Within r²SCAN+rVV10, As$_{2}$La$_{6}$Se$_{3}$Te (space group C2/m, monoclinic) is found to have a band centre from the Fermi level (filled shells, Se 4p) of -4.35 eV.